DFT results

Task: estimate the HSEsol result for Sr2GdO4 (space group Pbam).
Answer: largest local spin magnetic moment μ_spin 6.818 μB

Task: estimate the HSE06 result for the (10-10) surface of Nb2PtGa3 (space group P63/mmc) (8.9 Å film) (remark: doubtful: it includes the strain energy of another functional's geometry).
Answer: specific surface energy 1.8 J/m²

Q: What does optB88-vdW give for the (0 0 1) NiHfAs2 surface (space group Pnma) (6.5 Å film)?
A: The DOS near EF (about ±0.2 eV) is 0.601 states/eV per atom.

Task: estimate the LDA result for the neutral point defect C_i in RuCoAl2 (space group Pmm2) (24-atom cell).
Answer: DOS near EF (about ±0.4 eV) 0.457 states/eV per atom

Q: What does HSE12s give for the point defect Si_Al in Ti4Al3 (space group Cmmm) (1 in 12)?
A: The DOS near EF (about ±0.4 eV) is 0.449 states/eV per atom.

Q: What does r2SCAN give for the (1 0 0) Ag3Zn4Al4 surface (space group P-1) (4.7 Å film)?
A: The nearest-neighbor distance averaged over all atoms is 2.547 angstrom, the extent of the slab's atomic coordinates along the surface normal is 3.732 angstrom and the minimum interatomic distance is 2.521 angstrom.

Q: What does r2SCAN give for Mn2Co8AlIn5 (space group P2/m)?
A: The mean nearest-neighbour (NN) distance of indium for a coordination number of 8 is 2.627 angstrom and the mean nearest-neighbour (NN) distance of aluminum for a coordination number of 8 is 2.570 angstrom.

Task: estimate the PBEsol result for a neutral Sc vacancy (9-fold site) in Sc5Co2As (space group Fmmm) (32-atom cell).
Answer: DOS near EF (about ±0.4 eV) 0.956 states/eV per atom

Q: What does HSE06 give for the point defect Mn_Sc in delafossite ScCuO2 (space group R-3m) (1 in 13) (remark: doubtful: it includes the strain energy of another functional's geometry)?
A: The substitution energy is 5.2 eV.

Q: What does PBEsol give for Ru2Cu7Al3 (space group P3m1)?
A: The DOS near EF (about ±0.4 eV) is 0.489 states/eV per atom.

Task: estimate the r2SCAN result for the neutral point defect Vac_Zn in YSc2Zn (space group P4mm) (32-atom cell).
Answer: DOS near EF (about ±0.4 eV) 1.341 states/eV per atom

Q: What does optPBE-vdW give for the neutral point defect Cl_i in Rb2PdF2Cl2 (space group Pmm2) (28-atom cell)?
A: The net spin magnetic moment per cell is 1 μB and the largest local spin magnetic moment μ_spin is 0.237 μB.

Task: estimate the r2SCAN result for the neutral point defect Si_Te in Sc5Si2Te (space group Fmmm) (32-atom cell, from the pure elements).
Answer: formation enthalpy 0.7 eV

Q: What does PET-OMat-S (machine-learned potential) give for RuAl8 (space group I4/mmm) (remark: without LO-TO splitting)?
A: The top zone-centre optical mode is 347 cm-1.

Q: What does HSE06 give for the (10-10) surface of CaPt2 (space group P63/mmc) (13.9 Å film)?
A: The theoretical band gap Eg is 0.0 eV.

Task: estimate the PET-MAD-S 1.6 (machine-learned potential) result for Al3PAsSb (space group C222).
Answer: G_Hill 36.76 GPa, VRH-averaged elastic modulus E 92.60 GPa, ν_VRH 0.259 and Vickers hardness HV from an empirical formula 5.551 GPa

Task: estimate the vdW-DF2 result for the (0 1 0) Tl4SSe surface (space group C2/m) (4.4 Å film) (remark: doubtful: it includes the strain energy of another functional's geometry).
Answer: specific surface energy 0.3 J/m²

Task: estimate the r2SCAN result for the point defect Nb_W in WGa4 (space group Im-3m) (1 in 5).
Answer: unit cell dimension a 5.879 angstrom, average nearest-neighbor distance at the 8-coordinate dopant site 2.571 angstrom and volume change per atom 1.747 %

Task: estimate the PBEsol result for the neutral point defect Te_i in CdHg2ZnTe4 (space group P1) (32-atom cell, from the pure elements).
Answer: formation enthalpy 1.4 eV

Task: estimate the r2SCAN result for In4AlN2As3 (space group R3m).
Answer: unit cell dimension a 3.925 angstrom, lattice parameter c 48.80 angstrom, calculated density 5.656 g/cm³, nearest-neighbor distance averaged over all atoms 2.281 angstrom and minimum interatomic distance 1.866 angstrom

Q: What does MS0 give for the (1 1 0) AuO surface (space group I41/a) (4.8 Å film) (remark: doubtful: it includes the strain energy of another functional's geometry)?
A: The specific surface energy is 0.8 J/m².

Task: estimate the BEEF-vdW result for the point defect Ca_Sc in orthorhombic perovskite scandium orthoaluminate (1 in 8) (remark: doubtful: it includes the strain energy of another functional's geometry).
Answer: substitution energy 3.7 eV

Task: estimate the rVV10 result for a two-dimensional (2D) nanosheet of BiSb5SeTe8 (space group Cm) (1 layer) (remark: doubtful).
Answer: electron affinity (EA) 4.6 eV

Task: estimate the HSE06 result for the point defect P_Se (site 2 of 2) in CdZnSeTe (space group I212121) (1 in 8) (remark: doubtful: it includes the strain energy of another functional's geometry).
Answer: substitution energy 2.3 eV